Simulation summary

Task: estimate the r²SCAN result for the neutral iron vacancy in Pt5Fe2 in C2/c (Fe-rich growth conditions).
Answer: defect formation enthalpy ΔH_f 1.79 eV

Task: estimate the r²SCAN result for the neutral niobium vacancy in NbBe4NaO7 in P63mc (Nb-rich growth conditions).
Answer: defect formation enthalpy ΔH_f 17.32 eV